{"formula": "beryllium telluride", "sg": "P42/mnm, no. 136", "xc": "DFT-HSE06", "frequency of the lowest Γ-point optical mode (negative values denote imaginary frequencies) [cm⁻¹]": 28.18}